Computed values

According to CCSD(T)//ωB97X-D3(BJ), gaseous BClBr (name: bromochloroboron) (remark: not checked against measurements) has a vertical ionization energy of 8.56 eV, an EA_v of 0.84 eV, an electron affinity (adiabatic) of 1.58 eV and a vertical photodetachment energy of the anion of 2.42 eV. According to r2SCAN+rVV10, SiH2(NHtBu)2 adsorbed on bare Cu(111) (coverage 0.67 per nm², intact) (remark: this method missed its lab check) has an adsorption energy, negative when adsorption is favourable of -1.71 eV. According to HSE06 + Boltzmann transport with a constant mean free path, hexagonal Nb<sub>3</sub>Bi<sub>2</sub>S<sub>6</sub> (space group P6<sub>3</sub>/mcm) (r2SCAN structure) (remark: the same calculation in r2SCAN missed its lab check) has an ordinary Hall coefficient R<sub>0</sub> at 295 K in a weak field parallel to a (negative for electron-like carriers) of 9.03 ×10⁻¹⁰ m³/C, a normal Hall coefficient at 295 K in a weak magnetic field parallel to c (negative for n-type conduction) of 23.3 ×10⁻¹⁰ m³/C and an ordinary ⟨R<sub>H</sub>⟩ (295 K, B → 0, orientation average) of 13.8 ×10⁻¹⁰ m³/C. At the r2SCAN + defect scattering theory level, V<sub>Rh</sub> in orthorhombic Rh<sub>2</sub>Si (space group Pnma) (the 4c Rh site whose nearest neighbor is Si at 2.47 Å) (remark: not checked against measurements) shows a Δρ<sub>0</sub>,avg/c in the dilute limit of 34.6 μΩ cm per at.%, a dilute-limit defect resistivity per at.% for current along a of 37.8 μΩ cm per at.%, a b-axis residual resistivity per atomic percent in the dilute limit of 38.8 μΩ cm per at.% and a Δρ<sub>0</sub>,c per at.% in the dilute limit of 27.2 μΩ cm per at.%. At the rev-vdW-DF2//r2SCAN+rVV10 level, the reaction Sn* + 4 F* + Hacac(g) → Sn vacancy + SnF3(acac)(g) + HF(g) at a top Sn atom (originally bonded to 5 O and 1 F) on fluorinated rutile SnO<sub>2</sub> (110) facet with 9.3 × 10¹⁴ F atoms/cm² (1.29 nm² cell) (remark: r2SCAN+rVV10 missed its lab check on which materials etch; sensitive to the slab's thickness) shows an energy change of the overall reaction per etched atom of 4.32 eV. According to r2SCAN+rVV10, a single F adatom on graphene has a nearest-neighbor C distance at the lowest-energy site of 1.52 Å, an adsorption height at the most stable site, measured from the clean surface's topmost atom of 1.97 Å, a Bader charge at the most stable site of -0.60 e and an absolute Hirshfeld spin moment of the adatom at its most stable site of 0.02 Bohr magnetons. At the r2SCAN-D4//ωB97X-D3(BJ) level, the gas-phase ion-pair formation e⁻ + MoClBr2 → MoBr2⁺ + Cl⁻ + e⁻ (remark: not checked against measurements) shows a minimum energy thermochemically required for the reaction at 0 K of 8.75 eV. At the HSE06 level, a Si atom (bonded to 4 O at 1.60 to 1.64 Å; 5.1 Å into the amorphous SiO2 from the interface) in a stack of SiO<sub>2</sub> over Si<sub>3</sub>N<sub>4</sub> (model #2) (remark: one small model of the interface) shows a q<sub>IAO</sub>(Si) in the ground state of 1.81 e. According to HSE06-D3(BJ)//r2SCAN+rVV10, the reaction PCl3 → PCl2* + Cl* (opening one of the surface's Si-Si bonds) on Si(100)-2×1:Cl, with a single Cl on every dimer atom (1.18 nm² cell) (remark: r2SCAN+rVV10 missed its lab check on barriers) has an activation energy E<sub>a</sub> referenced to the adsorbed state of 2.27 eV and an apparent barrier (transition state vs. separated reactants) of 1.91 eV. According to B2GP-PLYP-D3(BJ)//ωB97X-D3(BJ), the gas-phase dissociative electron attachment e⁻ + PtMe → Pt⁻ + CH3 (remark: not checked against measurements) has a minimum energy thermochemically required for the reaction at 0 K of 1.01 eV. At the PBEsol ΔSCF on r2SCAN geometries level, a Ti atom (bonded to 3 N at 2.08 to 2.12 Å, 1 H at 2.14 Å and 3 O at 2.20 to 2.44 Å; bonded to the added H; in the electrode's outer plane that the polarization points away from) at interstitial H (2.2 Å into the orthorhombic Hf0.5Zr0.5O2 from the electrode's outer plane that the polarization points away from) in a stack of orthorhombic Hf<sub>0.5</sub>Zr<sub>0.5</sub>O<sub>2</sub> slab between the (111) surfaces of two TiN electrodes, with a further 5.6 O atoms per square nanometre (remark: atoms' shifts narrowly missed their lab check; one small model of the interface; the oxide has a head-to-head domain wall) shows a Ti 2p3/2 CEBE (zero at E<sub>F</sub>, scale calibrated to one measured line) of 455.63 eV, an E<sub>B</sub>(Ti 2p) − mean E<sub>B</sub>(Ti 2p, defect-free electrode interior) of 0.03 eV, a Ti 2p ΔBE (initial-state part, ref. mean BE inside the electrode without the defect) of 0.29 eV and a Ti 2p final-state shift vs. the mean peak position in the electrode interior in the absence of the defect of -0.26 eV. At the HSE06-D3//r2SCAN+rVV10 level, atomic O adsorbed on Si0.5Ge0.5(100), with OH on each dimer's Si and H on its Ge, on alternate sides of the row (coverage 0.82 per nm²) (remark: not checked against measurements; one random arrangement of the alloy; a bond of the surface opens) shows an adsorption energy, negative when adsorption is favourable of -6.49 eV and an adsorption energy relative to ½ O<sub>2</sub> of -3.77 eV.